First-principles data

## Co5Pt6Ni (Immm), (001) surface, 5.6 Å film
PBEsol results
work function: 5.31 eV

## monoclinic Ga2AlBAs4 (Cm), neutral As monovacancy (V_{As}) (site 4 of 4), periodic cell with 48 atoms
r2SCAN results
largest shift of a host atom: 0.512 Å

## triclinic palladium silver fluoride PdAgF6 (P-1), Cl on the F site (Cl_{F}) (site 1 of 6), 1/36 substitution
r²SCAN+rVV10 results
remark: doubtful: the average over energy may be far from the value at the Fermi level itself, and can even change the other way
density of states within about 0.4 eV of the Fermi level: 0.477 states/eV per atom

## monoclinic titanium niobium carbide Ti5NbC2 (Pm)
r2SCAN results
mean distance from Nb to its 2 nearest neighbours: 2.175 Å
mean distance from Ti to its 2 nearest neighbours: 2.094 Å

## YNiZn11 (P-1), neutral Ni-on-Zn antisite (next to 1 Ni, 2 Y and 9 Zn), 26-atom cell, from the pure elements
r2SCAN results
formation energy: -0.05 eV

## cubic BaNbO3, Ta on the Nb site (Ta_{Nb}), 1/8 substitution
r2SCAN results
substitution energy: -0.29 eV

## orthorhombic chromium carbide Cr3C (Pnma), (010) surface plane, 6.6 Å thick film
r2SCAN results
remark: doubtful
mean distance to the nearest neighbour: 2.029 Å
distance between the film's outermost nuclei: 6.115 Å
shortest distance between two atoms: 1.958 Å

## tetragonal zirconium nitride Zr2N (I41/amd), (001) surface plane, 11.9 Å thick film
PBEsol results
surface energy: 1.92 J/m²

## cubic B4AsP3 (P-43m)
LAK results
formation energy: -0.38 eV per atom

## tetragonal yttrium ruthenium palladium silicide YRuPdSi2 (I-4m2), Pb on the Si site (Pb_{Si}), 1/10 substitution
PET-MAD-S 1.6 (machine-learned potential) results
substitution energy: 2.49 eV

## rhombohedral Sc4Pt2CuZn intermetallic (R-3m), (11-20) surface plane, 4.6 Å thick film
HSE06 results
remark: doubtful: it includes the strain energy of another functional's geometry
surface energy: 1.27 J/m²

## trigonal Mg2Ag3In intermetallic (P-3m1), (10-10) surface plane, 4.1 Å thick film
HSE06 results
work function: 3.58 eV